amorphous Al2O3 with 7.2 OH groups/nm², N atom (bonded to H and 2 C) of intact adsorbed imidazole, at a coverage of 0.90/nm² / PBEsol ΔSCF on r²SCAN+rVV10 geometries (remark: not checked against measurements; one small patch, and a learned potential made the glass; the surface is metastable, as it has a lower form) / core-level N 1s binding-energy shift (relative to N bonded to H and 2 C in gaseous imidazole): 0.58 eV
wurtzite GaN (P63mc), Ge on Ga's site next to interstitial H, charge 0, atom: N with 4 Ga at 1.93 to 1.96 Å, 2.4 Å from the defect / r²SCAN ΔSCF (remark: such values missed their lab check) / N 1s binding energy shift with respect to the pristine bulk: -0.23 eV / initial-state N 1s binding-energy shift with respect to the pristine crystal: -0.21 eV / core-hole screening component of the nitrogen 1s XPS chemical shift vs. the defect-free crystal: -0.02 eV